First-principles data

compound  space group  system  theory  remark  result
Li2SrOsO6  Fm-3m  -  PBEsol  doubtful  CBM effective mass 0.72 m0
Mn6N  P-31m  biaxially strained by -0.8% in the (0001) plane  r2SCAN+rVV10  -  atomic volume 9.6 A^3/atom
ordered Sc0.75Al0.25N  I4/mmm  -  PBEsol  -  softest optical mode frequency at q = 0 (negative if unstable) 91.78 cm⁻¹
RaAuSeF  P4/nmm  -  HSE06  -  atomic volume 23.5 A^3/atom
Au2CdI4  I-42m  -  HSE06  without LO-TO splitting  highest optical phonon frequency at Γ 139 cm⁻¹
Zn3Te2Se  Immm  -  vdW-DF2  -  softest optical mode frequency at q = 0 (negative if unstable) -78.53 cm⁻¹
ScTiMo4  F-43m  -  PBEsol  -  atomic volume 17.0 A^3/atom
Cs2Ag2TiSe4  C222  -  HSE06  -  theoretical minimum vertical band gap 2.699 eV; directional harmonic mean hole mass ⟨1/mh*⟩⁻¹ 0.718 m0